Computed values

hybrid DFT (HSE06) gives the silicon-magnesium pair (Si(C)–Mg(Si)) in 4H-silicon carbide (4H polytype, charge +1, spin 1/2, on the hexagonal site of Si and the quasi-cubic site of C, about Cs symmetry, nucleus: Si with 4 C at 1.88 to 1.89 Å, 5.0 Å from the atom with the most spin, mean of 2 alike) (remark: this charge is never the stable one) a net spin on the atom (in its Voronoi cell) of 0.013 electrons, a net s spin on the atom (in its PAW sphere) of 0.002 electrons, a net p spin on the atom (in its PAW sphere) of 0.006 electrons and a net d spin on the atom (in its PAW sphere) of 0.003 electrons. hybrid DFT (HSE06) predicts that Y on Al's site next to interstitial O in α-Al2O3 in R-3c (charge -1, spin 1/2, about C1 symmetry, nucleus: Y with 7 O at 2.09 to 2.30 Å, part of the defect, 3.87 Å from the atom with the most spin) (remark: this charge is never the stable one) has a net spin on the atom (in its Voronoi cell) of 0.012 electrons, a net s spin on the atom (in its PAW sphere) of 0.002 electrons, a net p spin on the atom (in its PAW sphere) of 0.010 electrons, a net d spin on the atom (in its PAW sphere) of 0.015 electrons and a net f spin on the atom (in its PAW sphere) of 0.004 electrons.